First-principles data

TaCoIr (Pmma) ((2,2) superlattice) was studied in r2SCAN, where its mean atomic volume equals 14.0 Å³ per atom.
Co2AgSn (P4/mmm) was studied in PBEsol, where its mean atomic volume equals 13.9 Å³ per atom.